First-principles data

| compound | space group | system | theory | remark | result |
|---|---|---|---|---|---|
| gas-phase dissociative ionization e⁻ + SiMe(SH) → Si(SH) + CH3⁺ + 2 e⁻ | - | - | CCSD(T)//ωB97X-D3(BJ) | not checked against measurements | reaction threshold energy from thermochemistry at 0 K 12.86 eV |
| NH3 on amorphous Al2O3 bearing 7.2 nm⁻² F | - | associative (non-dissociative) adsorption at 0.90 nm⁻² | HSE06-D3//r2SCAN+rVV10 | not checked against measurements; one small patch, and a learned potential made the glass; the surface is metastable, as it has a lower form; a bond of the surface opens | adsorption energy (negative if bound) -1.72 eV |
| cleavage of the Si–O bond in the borosilicate glass model cluster Si(OH)3-OB(OH)2 by aqueous HF | - | 3 additional explicit H₂O, etchant at 1 mol L⁻¹, alternative pathway (associative) rather than the lowest found | LC-ωPBE-D3(BJ)/SMD//B3LYP-D4 | this method missed its lab check | ΔG‡(25 °C, largest rise from reactants or any earlier minimum) 68.7 kJ/mol |
| zinc-blende CdS | F-43m | Cd-site Ru (Ru_Cd) | r2SCAN | - | dNN(Ru–S) at q = +1 2.30 Å; Ru dopant offset from the lattice site at q = +1 0.09 Å |
| isolated Co⁰–I⁰ atom pair | - | lowest-lying state found, taken as positive with the positive pole at I | scalar-relativistic r2SCAN | - | permanent dipole moment (PDM) at R = 0.3 Å 0.28 D; permanent dipole moment (PDM) at R = 0.35 Å 1.46 D; permanent dipole moment (PDM) at R = 0.4 Å 1.22 D; permanent dipole moment (PDM) at R = 0.45 Å -0.80 D; permanent dipole moment (PDM) at R = 0.5 Å -0.85 D; permanent dipole moment (PDM) at R = 0.6 Å -1.34 D |
| ferroelectric orthorhombic (Pca2_1) ZrO2(001) sandwiched between CoAl(110) electrodes under short-circuit conditions | - | 8 cation layers thick, CsCl-type CoAl strained to match the film, abrupt interfaces, single domain, polarization referenced to cubic fluorite | RPBE on r2SCAN+rVV10 geometries | the same calculation in r2SCAN+rVV10 missed its lab check; the electrode is strained by up to 6.5%; sensitive to spin; includes any change in the interface's bonding | Φn(P away from electrode) − Φn(P toward electrode) -0.72 eV |
| free-standing HfO2 slab (parent phase: polar orthorhombic Pca21, orientation: (001), cation layers: 6) | - | polar axis along c, 1×2 supercell (52 Å²) with 2 OH⁻ adsorbed on the positive surface and 2 H⁺ on the negative surface, 1 Ba substituting for Hf and 1 oxygen vacancy, dopants in the outermost cation layer of the positive polar surface | r2SCAN+rVV10 | not checked against measurements | average effective coordination number of Ba 7.2; average Ba–ligand distance in the first coordination shell 2.777 Å; mean QTAIM charge of Ba 1.64 e; smallest separation between barium and a vacant oxygen site 2.46 Å; mean per-bond change in bond vector at large distances from the dopants 0.02 Å |
| wurtzite-type Ga0.75Sc0.25N with boron substituted on 8.33% of the cation sites | - | cell and ions relaxed to zero stress, one Ga32Sc12B4N48 SQS cell, single ferroelectric domain | LDA | not checked against measurements | piezoelectric tensor component e33 1.67 C/m2; piezoelectric tensor component e31 -0.41 C/m2; piezoelectric tensor component e15 -0.26 C/m2; effective e31 of a clamped film -1.15 C/m2 |
| isolated S⁰–Au⁰ atom pair | - | lowest-lying state found, taken as positive with the positive pole at Au | scalar-relativistic r2SCAN | - | permanent dipole moment (PDM) at R = 0.3 Å 1.01 D; permanent dipole moment (PDM) at R = 0.35 Å 2.17 D; permanent dipole moment (PDM) at R = 0.4 Å 2.92 D; permanent dipole moment (PDM) at R = 0.45 Å 3.37 D; permanent dipole moment (PDM) at R = 0.5 Å 3.45 D; permanent dipole moment (PDM) at R = 0.6 Å 2.45 D |
| c-BN | - | F at an interstitial site (F_i), charge state -1 | PBEsol (partly with r2SCAN force constants) + T-matrix | not checked against measurements; the defect's scattering is probably a little low; a weak resonance can come from the cell's size | resonance frequency for phonon scattering 8.2 THz |
| bulk SiGe (F-43m) in which 3.12% of the silicon sites are occupied by thallium (impurity density 7.3×10²⁰ cm⁻³) | - | ordered alloy, periodically repeated neutral dopants, lattice constants fixed at the undoped r2SCAN values, no SOC | LAK on r2SCAN geometries | the same calculation in HSE06 missed its lab check | calculated doping-induced change in the separation of the host-like conduction and valence band edges -0.195 eV |
| gaseous BMe(NH2)2 | - | name: diamino(methyl)borane | binary-encounter-Bethe (BEB) theory on Hartree-Fock orbitals with an ωB97M-V threshold | not checked against measurements | total electron-impact ionization cross section at 10 eV 0.0991 Å²; total electron-impact ionization cross section at 12 eV 0.373 Å²; total electron-impact ionization cross section at 15 eV 1.23 Å²; total electron-impact ionization cross section at 20 eV 3.24 Å²; total electron-impact ionization cross section at 30 eV 6.41 Å²; total electron-impact ionization cross section at 50 eV 9.18 Å² |